4H-silicon carbide (P6₃mc, hexagonal), (Fᵢ–V_Si) defect complex, 4H polytype, charge -2, spin 1/2, on the quasi-cubic site of Si, about Cs symmetry, nucleus: C with 3 Si at 1.82 to 1.83 Å, with the most spin
functional: r²SCAN on HSE06 geometries
net spin on the atom (in its Voronoi cell): 0.642 electrons

diamond cubic Si (Fd-3m), Sb on Si's site next to Zn on Si's site, charge 0, spin 1/2, about Cs symmetry, nucleus: Si with 4 Si at 2.36 to 2.37 Å, 2.36 Å from the atom with the most spin, mean of 2 alike
functional: HSE
remark: probably depends on the cell's size
net spin on the atom (in its Voronoi cell): 0.036 electrons
net s spin on the atom (in its PAW sphere): 0.001 electrons
net p spin on the atom (in its PAW sphere): 0.013 electrons
net d spin on the atom (in its PAW sphere): 0.003 electrons

monoclinic hafnium oxide, (Si_Hf–C_O) defect complex, charge +1, spin 1/2, on the O site with 4 Hf at a mean 2.20 Å, about C1 symmetry, nucleus: Si with 3 O at 1.64 to 1.67 Å and 1 C at 1.85 Å, part of the defect, 1.85 Å from the atom with the most spin
functional: HSE
remark: this charge is never the stable one
net spin on the atom (in its Voronoi cell): 0.024 electrons
net s spin on the atom (in its PAW sphere): -0.004 electrons
net p spin on the atom (in its PAW sphere): 0.001 electrons
net d spin on the atom (in its PAW sphere): 0.009 electrons

alpha-quartz silica (P3₂21, trigonal), Irᵢ, charge +1, spin 1, about C2 symmetry, nucleus: Si with 4 O at 1.60 to 1.63 Å, 3.4 Å from the atom with the most spin, mean of 2 alike
functional: DD-PBE0 on HSE06 geometries
net spin on the atom (in its Voronoi cell): 0.000 electrons